With HSE06+D3(BJ), we obtain for interstitial H near the interface of amorphous HfO2 on monolayer WSe2 (0.4 Å into the monolayer WSe2 from interface 1, bonded to 1 O at charge +1, bonded to 1 Hf at charge -1) (remark: one site in one model; shallow levels aren't counted; its depth differs with its charge) a stable charge state with the Fermi level at the VBM of monolayer WSe2 of 1 e and a thermodynamically stable charge state q at EF = Ec of monolayer WSe2 of -1 e.
With r2SCAN ΔSCF, we obtain for an O atom (neighbours Ga at 1.89 Å (which has 4 O), Zn at 1.95 Å (4 O), In at 2.30 Å (6 O), In at 2.50 Å (5 O); 3.98 Å from the defect) at an O vacancy (charge +2; the missing O was bonded to 3 In and 1 Zn; nearest metals In at 2.1 Å, Zn at 2.2 Å, In at 2.4 Å, In at 2.9 Å and Ga at 3.0 Å) in amorphous InGaZnO4 (remark: not checked against measurements; a learned potential made the glass; without the cell's charged background, about 0.2 eV higher per unit of positive charge) a XPS chemical shift ΔEb of the O 1s level relative to its mean in the defect-free film of 0.24 eV.
With harmonic transition-state theory on rev-vdW-DF2, we obtain for the step from cyclo[CCHCHCHCHCH]* and O* (initial state) to cyclo[CCCHCHCHCH]* and OH* (final state) on the Mo(110) facet (remark: this method missed its lab check on barriers) a log10 of the forward rate coefficient in s⁻¹ per surface site at 200 °C, for unit coverages of the reactants of -2.4, a log10 of the forward rate coefficient in s⁻¹ per surface site at 300 °C, for unit coverages of the reactants of 0.4, a log10 of the forward rate coefficient in s⁻¹ per surface site at 400 °C, for unit coverages of the reactants of 2.4 and a log10 of the reverse rate coefficient in s⁻¹ per surface site at 300 °C, for unit coverages of the reacting species of 6.6.
Calculations on the Ir(CO)2⁺ + Br + 2e⁻ channel in electron ionization of gaseous IrBr(CO)2 with CCSD(T)//ωB97X-D3(BJ) (remark: not checked against measurements; a ground state's spin is unsure) yield a thermochemical threshold at 0 K of 11.85 eV.
With transition-state theory on ωB97M-V//r2SCAN+rVV10, we obtain for the ligand transfer O* + TiF4 → O-TiF3* + F*, which hands F to a top Si atom (originally bonded to 4 O) on amorphous SiO2 (1.4 free OH per nm²) (1.45 nm² cell) (remark: not checked against measurements; a higher saddle may lie on the way; one patch of a glass that a learned potential made; the barrier may be largely the molecule's release from another site; the site is in a strained three-membered ring; the surface is metastable, as it has a lower form) a base-10 logarithm of the forward rate per unoccupied site in s⁻¹, from the gas at 1 Torr, 150 °C of 2.5, a base-10 logarithm of the forward rate per unoccupied site in s⁻¹, from the gas at 1 Torr, 250 °C of 2.1, a base-10 logarithm of the forward rate per unoccupied site in s⁻¹, from the gas at 1 Torr, 350 °C of 1.9, a lg(k/s⁻¹) at 150 °C, reactant already adsorbed of 3.4, a lg(k/s⁻¹) at 250 °C, reactant already adsorbed of 5.0 and a lg(k/s⁻¹) at 350 °C, reactant already adsorbed of 6.1.
Calculations on the gas-phase dissociative electron attachment e⁻ + Mo(PhEt)(CO)2 → Mo(CO)2⁻ + PhEt (PhEt: ethylbenzene) with PBE0-D3(BJ)//ωB97X-D3(BJ) (remark: not checked against measurements) yield a thermochemical threshold at 0 K of 1.73 eV.
With r2SCAN+rVV10, we obtain for (010)-oriented NiSi (Pnma axes, b shortest) with 14.2 hydrogen atoms per square nanometer adsorbed on its previously bare surface (1.13 nm² cell) (remark: a rebuilt layer, which a real surface needn't reach; from a provisional projection; the starting surface has a lower form) a pre-modification mean ICOHP of intact back-bonds to Ni and Si at surface Si sites that receive 1 added H of -2.22 eV and a mean ICOHP of the unbroken Si–Ni and Si–Si backbonds after surface modification (surface Si bound to 1 of the added H atoms) of -2.14 eV.
With PBEsol, we obtain for an N vacancy in a stack of monoclinic HfO2(010) between TiN(001) electrodes with 3.7 more O per nm² (4.2 Å inside the electrode from interface 1, at a site bonded to 6 Ti, 9.4×10¹³ per cm²) (remark: one site in one model; includes a wider rearrangement of the stack; only its sign was checked against measurements) a ΔSBH for electrons (positive = increase in effective work function) of 0.09 eV.
With HSE06 on r2SCAN geometries, we obtain for an In atom (bonded to 5 O; 2.71 Å from the defect) at interstitial H (charge -1; as a hydroxyl; nearest metals In at 2.6 Å, In at 2.7 Å, In at 3.0 Å, Zn at 3.0 Å and In at 3.2 Å) in amorphous In-Ga-Zn-O (In:Ga:Zn = 4:2:3) (remark: such values missed their lab check, which had only other elements; a learned potential made the glass; metals trap two of the electrons, and in HSE06 such forms are almost never as stable as charge +1) a ¹¹⁵In NMR quadrupolar coupling parameter C_Q of 277 MHz.
Calculations on Cl atom loss from gaseous CoCl2 to form CoCl with ωB97M-V//ωB97X-D3(BJ) (remark: not checked against measurements) yield a bond dissociation energy at 0 K of 4.16 eV.
Calculations on rock salt GaN with compensating vacancies on 2.08% of the cation sites and compensating vacancies on 2.08% of the N sites (stress-free, Ga47N47 cell) with r2SCAN+rVV10 yield an effective coordination number of gallium of 5.7, a mean bond length around Ga of 2.092 Å, an effective coordination number of nitrogen of 5.7 and a mean bond length around N of 2.093 Å.
Calculations on the initial uptake of bis(ethylcyclopentadienyl)ruthenium after the inhibitor butanethiol (100 Pa; a full layer wherever it stays) on wurtzite CoO(0001) with 5.7 bridging OH per nm² (a model of cobalt's native oxide) versus methylated amorphous SiO2 (a model of SiOCH), with 2.8 Si-CH3 and 1.4 OH per nm² (precursor at 10 Pa) with transition-state theory on optB88-vdW//r2SCAN+rVV10 (no better than guessing on published processes) (remark: r2SCAN+rVV10 missed its lab check on sticking probabilities; first steps on ideal surfaces, not a film's selectivity; one patch of a glass that a learned potential made; the limits are for a further step that takes 1 s or no time; the slab may have a lower form; this approach missed its lab check on selectivity; this method nearly closes the oxide's gap; uptake on SiOCH may be too high; uptake on oxidised Co may be too low) yield a lower bound on log10 of the oxidized Co:SiOCH uptake-rate ratio at 150 °C of -62.7 and a log10 of the oxidized-Co/SiOCH uptake rate ratio, upper limit, at 150 °C of -59.0.
With BEEF-vdW on rescaled rev-vdW-DF2 geometries, we obtain for Mo in place of one Ti atom 1.0 Å below the Si-terminated C54-TiSi2(111) surface (axes a < b < c) (remark: the same calculation in rev-vdW-DF2 missed its lab check on pure metals; the clean surface is partly reconstructed) a substitutional formation energy E_form (Mo supplied by solid molybdenum, Ti removed to solid titanium) of 0.30 eV and an impurity segregation energy, E(this site) − E(same site type 4.7 Å deep) of 0.00 eV.
Calculations on the cyclo-CH(CH3)CH2CH2CH2CH2 adsorption structure on Rh(111) with optB88-vdW//rev-vdW-DF2 (remark: the same calculation in rev-vdW-DF2 missed its lab check on binding energies) yield a G_ads (harmonic), 10 Pa, 200 °C of 0.31 eV, a G_ads (harmonic), 10 Pa, 300 °C of 0.56 eV and a G_ads (harmonic), 10 Pa, 400 °C of 0.81 eV.
Calculations on the polar Pca2₁ phase of Hf0.5Zr0.5O2 with 6.25 cat.% Ge ((111) film at 0% biaxial strain, one quasi-random Hf15Zr15Ge2O64 cell, uniform polarization reversal with oxygen crossing the cation planes, through Pbcm) with r2SCAN+rVV10 yield a V‡ per cation site of 32.69 Å³ and a calculated bandgap energy (at the transition state) of 4.09 eV.
With harmonic transition-state theory on r2SCAN+rVV10//rev-vdW-DF2, we obtain for Cl transfer from TiCpCl3* to Al(CH3)2* giving TiCpCl2* and Al(CH3)2Cl* on Al-terminated γ-TiAl(110) (remark: the same calculation in rev-vdW-DF2 missed its lab check on barriers; the energy of spin polarization is rev-vdW-DF2's; only an estimate, as no saddle converged; the slab's lower magnetic state isn't used) a log10 of the forward rate coefficient in s⁻¹ per surface site at 200 °C, for unit coverages of the reactants of 11.5, a log10 of the forward rate coefficient in s⁻¹ per surface site at 300 °C, for unit coverages of the reactants of 11.4, a log10 of the forward rate coefficient in s⁻¹ per surface site at 400 °C, for unit coverages of the reactants of 11.3 and a log10 of the reverse rate coefficient in s⁻¹ per surface site at 300 °C, for unit coverages of the reacting species of 1.3.
Calculations on the gas-phase dissociative electron attachment e⁻ + SbO(OH)2 → Sb(OH)2 + O⁻ with PBE0-D3(BJ)//ωB97X-D3(BJ) (remark: not checked against measurements) yield a thermochemical threshold at 0 K of 1.85 eV.
Calculations on a Si dangling bond (backed by three Si, a centre of the Pb family) near the interface of Si4O5N2 on a Si(001) substrate (0.9 Å into the Si from interface 1, total charge 0, reaction: Si-H + HF → Si-F + H2) with HISS (remark: one path at one site in one model; the reactants have a lower arrangement; not checked against measurements) yield an activation barrier in the forward direction of 1.52 eV and a reaction energy of -0.60 eV.
Calculations on an isolated neutral Fe–Fe atom pair (lowest electronic state found, head-on collision, by centre-of-mass energy) with scalar-relativistic ωB97M-V (remark: not checked against measurements) yield a minimum internuclear distance at a collision energy of 1000 eV of 0.515 Å and a minimum internuclear distance at a collision energy of 3000 eV of 0.3598 Å.
Calculations on the gas-phase addition of CH3OH to MoOCl3 to form Mo(CH3O)(OH)Cl3 with ωB97X-D3(BJ) yield a Hirshfeld partial charge on the Mo atom of the first reactant of 0.76 e, a H–O interatomic distance for the bond undergoing reaction in the second reactant of 0.96 Å and a Mayer bond order in reactant 2 of the H–O bond involved in the reaction of 0.98.
Calculations on the gas-phase dissociative ionization e⁻ + Fe(C4H6)(CO) → Fe(CO)⁺ + 1,3-C4H6 + 2 e⁻ (ligand: butadiene) with r2SCAN-D4//ωB97X-D3(BJ) (remark: not checked against measurements) yield a thermochemical threshold at 0 K of 9.68 eV.
Calculations on CH3Br* → CH3* + Br* on Al/Sc-terminated Al3Sc(111) with rev-vdW-DF2 yield a dTS(C-Br), breaking bond of 2.65 Å, an abs(ν_imag) at the TS, rigid slab of 167 cm^-1, a q_Bader(ads) at the TS of -0.61 e and a ΔZPE‡ (forward) of -0.12 eV.
With B2GP-PLYP-D3(BJ)//ωB97X-D3(BJ), we obtain for gaseous AlBr (name: aluminium monobromide) a vertical ionization potential of 9.04 eV and an IE_ad of 8.95 eV.
Calculations on a surface Ru atom (bonded to 6 Al and 4 Ru, and to Cl of the adsorbate; 0.2 Å above the adsorbate-free surface's top heavy atom; one of 4 alike) beside intact adsorbed HfCl4 on bare RuAl(110) (coverage 1.00 per nm²) with r2SCAN ΔSCF on r2SCAN+rVV10 geometries (remark: its lab check passed, but had no case like this; at best metastable, as a reacted form is lower) yield a Ru 3d5/2 binding energy shift relative to the substrate peak of 0.20 eV, an initial-state contribution to the Ru 3d5/2 core-level shift relative to the substrate peak of 0.32 eV and a ΔBE_final(Ru 3d5/2) vs. substrate peak of -0.12 eV.
Calculations on a B atom (in BCl2; bonded to 2 Cl, and to Ir of the surface) of reacted BCl3 (split into BCl2 (on Ir) and Cl (on Ir)) on bare Ir(111) slab (coverage 0.98 per nm²) with PBEsol ΔSCF on r2SCAN+rVV10 geometries (remark: its lab check passed, but had no case like this; other products may be lower) yield a binding energy of the B 1s photoemission line (zero at the Fermi level, calibrated using one measured line) of 190.72 eV.
Calculations on Mo(CO)6 adsorbed on a full inhibitor layer of butyltrihydroxysilane (bound by Si(nBu)(OH)3 + NH2* → SiC4H11O3* + NH3; 3.4 per nm²) on non-crystalline Si3N4 with 4.3 surface NH2 and 4.3 surface NH per square nanometer (1.16 nm² cell) with ωB97M-V//r2SCAN+rVV10 (remark: not checked against measurements; one patch of a glass that a learned potential made; the slab has a lower form) yield an adsorption energy for molecular (undissociated) adsorption, negative if favourable of -0.56 eV.
Calculations on the Σ33(118)[1-10] symmetric tilt GB in bcc W with PBEsol (remark: not checked against measurements) yield a work of separation of the interface of 6.02 J m⁻².
With transition-state theory on ωB97M-V//r2SCAN+rVV10 with a CCSD(T) cluster correction, we obtain for the reaction SiCl2(g) + Cl* → SiCl3* (insertion in a surface bond) at a surface Si atom on chlorine-covered silicon (110) surface (1.25 nm² cell) (remark: not checked against measurements; includes the strain of a crowded layer) a log10 of the rate in s⁻¹ per unoccupied site for gas-phase reactant at 1 Torr crossing the barrier at 400 °C of -7.7, a log10 of the rate in s⁻¹ per unoccupied site for gas-phase reactant at 1 Torr crossing the barrier at 600 °C of -5.7, a log10 of the rate in s⁻¹ per unoccupied site for gas-phase reactant at 1 Torr crossing the barrier at 800 °C of -4.3, a log10 of the rate in s⁻¹ per unoccupied site for gas-phase reactant at 1 Torr crossing the barrier at 1000 °C of -3.4, a common logarithm of the rate constant in s⁻¹ for the adsorbed reactant to cross the barrier at 400 °C of 0.6 and a common logarithm of the rate constant in s⁻¹ for the adsorbed reactant to cross the barrier at 600 °C of 3.0.
Calculations on the gas-phase reaction SiPh(OMe)3 → Si(OMe)3 + Ph with a collision-limit estimate on r2SCAN-D4//PBE0-D3(BJ) (remark: not checked against measurements) yield a log₁₀ of the upper-bound high-pressure-limit rate coefficient in s⁻¹ at 200 °C of -25.5, a log₁₀ of the upper-bound high-pressure-limit rate coefficient in s⁻¹ at 300 °C of -17.6 and a log₁₀ of the upper-bound high-pressure-limit rate coefficient in s⁻¹ at 400 °C of -12.1.
Calculations on gaseous RuOBr3⁺ (triplet, cation of: tribromooxoruthenium) with r2SCAN-D4//ωB97X-D3(BJ) (remark: the singlet is spin-contaminated, so the true gap is probably about twice this) yield a ΔE_elec(singlet − triplet) of 0.20 eV.
Calculations on w-BeO with a 180° domain wall on (21-30) (an IDB* with a kink every 2½ cells, whose step moves those kinks, at -2% biaxial strain across the polar axis) with r2SCAN+rVV10 (remark: this method missed its lab check) yield a wall-normal expansion of 2 pm.
With HSE06 on r2SCAN+rVV10 geometries, we obtain for layered hexagonal (held flat) ZnO with Mg on 41.7% of the cation sites (stress-free, one quasi-random Zn28Mg20O48 cell) (remark: not checked against measurements) a VBO vs. wurtzite phase, anion-site alignment of 0.34 eV and a CBO with respect to the wurtzite phase (anion-aligned, positive if higher than in wurtzite) of 0.14 eV.